Compound & System & Functional & Remark & 0 K thermochemical threshold energy [eV] \\
\hline
gas-phase ion-pair formation e⁻ + GaMe2(OSiMe3) → GaMe2⁺ + OSiMe3⁻ + e⁻ & - & ωB97M-V//ωB97X-D3(BJ) & not checked against measurements & 7.82 \\
gas-phase dissociative electron attachment e⁻ + SiH3(StBu) → SiH2(StBu) + H⁻ & - & PBE0-D3(BJ)//ωB97X-D3(BJ) & not checked against measurements & 2.98 \\
the gas-phase dissociative ionization e⁻ + MnCl(CO)3 → MnCl(CO)2 + CO⁺ + 2 e⁻ & - & PBE0-D3(BJ)//ωB97X-D3(BJ) & not checked against measurements & 14.74 \\
gas-phase dissociative electron attachment e⁻ + MoCl2(NCMe) → MoCl(NCMe) + Cl⁻ & NCMe: acetonitrile & ωB97M-V//ωB97X-D3(BJ) & not checked against measurements; a ground state's spin is unsure & 0.61 \\
gas-phase ion-pair formation e⁻ + HMe-amd → CH3NHCNCH3⁺ + CH3⁻ + e⁻ & parent molecule: N,N'-dimethylacetamidine & PBE0-D3(BJ)//ωB97X-D3(BJ) & not checked against measurements & 9.52 \\
the gas-phase ion-pair formation e⁻ + InMe(acac) → InMe⁺ + acac⁻ + e⁻ & acac: acetylacetonato & ωB97M-V//ωB97X-D3(BJ) & not checked against measurements & 7.07 \\
ReCl$_2$⁺ + O + 2e⁻ channel in electron ionization of gaseous ReOCl$_2$ & - & B2GP-PLYP-D3(BJ)//ωB97X-D3(BJ) & not checked against measurements & 15.63 \\
dissociative ionization of gaseous SiF(NH$_2$)$_2$ to SiF(NH$_2$)⁺ + NH$_2$ + 2e⁻ by electron impact & - & PBE0-D3(BJ)//ωB97X-D3(BJ) & not checked against measurements & 11.76 \\
gas-phase dissociative ionization e⁻ + Hthd → (CH3)3CC(O)CHC(OH)C(CH2)(CH3)2 + H⁺ + 2 e⁻ & parent molecule: 2,2,6,6-tetramethyl-3,5-heptanedione (enol) & r2SCAN-D4//ωB97X-D3(BJ) & - & 17.72 \\
dissociative attachment process e + InH$_2$Cl → H⁻ + InHCl in the gas phase & - & CCSD(T)//ωB97X-D3(BJ) & not checked against measurements & 2.21 \\
gas-phase ion-pair formation e⁻ + EtCOOH → C2H5⁺ + HOCO⁻ + e⁻ & parent molecule: propionic acid & PBE0-D3(BJ)//ωB97X-D3(BJ) & not checked against measurements & 10.79 \\
gas-phase dissociative ionization e⁻ + CpH → Cp⁺ + H + 2 e⁻ & parent molecule: cyclopentadiene & CCSD(T)//ωB97X-D3(BJ) & - & 11.88 \\
gas-phase dissociative ionization e⁻ + RhCp(C2Me2) → RhCp⁺ + MeC≡CMe + 2 e⁻ & C2Me2: 2-butyne & ωB97M-V//ωB97X-D3(BJ) & not checked against measurements & 8.86 \\
gas-phase dissociative ionization e⁻ + CuH(dmap) → CuH + dmap⁺ (rearranged) + 2 e⁻ & dmap: 1-dimethylamino-2-propoxo & ωB97M-V//ωB97X-D3(BJ) & not checked against measurements & 7.43 \\
gas-phase dissociative electron attachment e⁻ + cyclohexanone → C6H9O⁻ (SMILES O=C1[CH]CCCC1) + H & - & r2SCAN-D4//ωB97X-D3(BJ) & not checked against measurements & 2.22 \\
gas-phase electron-impact dissociative ionization W(PH$_3$) + e⁻ → W⁺ + PH$_3$ + 2e⁻ & - & B2GP-PLYP-D3(BJ)//ωB97X-D3(BJ) & not checked against measurements; a ground state's spin is unsure; the neutral has a lower form & 8.59 \\
neutral Cl loss channel in DEA to gaseous BCl$_2$(OH) leaving BCl(OH)⁻ as a loosely bound complex & - & B2GP-PLYP-D3(BJ)//ωB97X-D3(BJ) & not checked against measurements & 3.15 \\
gas-phase dissociative ionization e⁻ + GaH2(OtBu) → GaH(OtBu)⁺ + H + 2 e⁻ & - & B2GP-PLYP-D3(BJ)//ωB97X-D3(BJ) & not checked against measurements & 9.94 \\
electron-attachment-induced fragmentation of vapor-phase MoCl(OH) into Mo(OH)⁻ and neutral Cl & - & PBE0-D3(BJ)//ωB97X-D3(BJ) & not checked against measurements & 3.70 \\
gas-phase dissociative electron attachment e⁻ + GeMe3(StBu) → GeMe2(StBu)⁻ + CH3 & - & r2SCAN-D4//ωB97X-D3(BJ) & not checked against measurements & 1.29 \\
gas-phase dissociative ionization e⁻ + c-C4H2F4 → C4H2F3 (SMILES F[C]1C=CC1(F)F) + F⁺ + 2 e⁻ & parent molecule: 3,3,4,4-tetrafluorocyclobutene & r2SCAN-D4//ωB97X-D3(BJ) & - & 22.20 \\
SiHF⁺ + Br + 2e⁻ channel in electron ionization of gaseous SiHFBr & - & B2GP-PLYP-D3(BJ)//ωB97X-D3(BJ) & not checked against measurements & 12.03 \\
gas-phase ion-pair formation e⁻ + FeCp(SiH3)(CO)2 → FeCp(CO)2⁺ + SiH3⁻ + e⁻ & - & B2GP-PLYP-D3(BJ)//ωB97X-D3(BJ) & not checked against measurements; the double hybrid and the other functionals disagree & 9.70 \\
gas-phase dissociative ionization e⁻ + GaEtCl → GaCl⁺ + C2H5 + 2 e⁻ & - & CCSD(T)//ωB97X-D3(BJ) & not checked against measurements & 10.61 \\
gas-phase dissociative ionization e⁻ + InH2(NHtBu) → InH2⁺ + NHtBu + 2 e⁻ & - & B2GP-PLYP-D3(BJ)//ωB97X-D3(BJ) & not checked against measurements & 9.74 \\
dissociative ionization of gaseous YCl$_3$(AsH$_3$) to YCl$_3$⁺ + AsH$_3$ + 2e⁻ by electron impact & - & ωB97M-V//ωB97X-D3(BJ) & not checked against measurements & 11.31 \\
the gas-phase dissociative electron attachment e⁻ + In(SiMe3)Cl2 → InCl2 + SiMe3⁻ & - & B2GP-PLYP-D3(BJ)//ωB97X-D3(BJ) & not checked against measurements & 2.12 \\
gas-phase dissociative ionization e⁻ + Si(NMe2)4 → Si(NMe2)3⁺ + NMe2 + 2 e⁻ & - & PBE0-D3(BJ)//ωB97X-D3(BJ) & not checked against measurements & 8.97 \\
gas-phase dissociative ionization e⁻ + CH2(SiMe3)2 → (CH3)3SiCH2Si(CH2)(CH3)2 + H⁺ + 2 e⁻ & parent molecule: bis(trimethylsilyl)methane & r2SCAN-D4//ωB97X-D3(BJ) & not checked against measurements & 17.70 \\
the gas-phase dissociative electron attachment e⁻ + CoCl2(C2H4) → CoCl2⁻ + C2H4 & - & r2SCAN-D4//ωB97X-D3(BJ) & not checked against measurements & -1.86 \\
reaction AuF$_3$(g) + e⁻ → AuF$_2$⁺(g) + F⁻(g) + e⁻ & - & B2GP-PLYP-D3(BJ)//ωB97X-D3(BJ) & not checked against measurements & 10.42 \\
electron-attachment-induced fragmentation of vapor-phase HfCl$_2$(OH) into HfCl(OH)⁻ and neutral Cl & - & ωB97M-V//ωB97X-D3(BJ) & not checked against measurements & 4.35 \\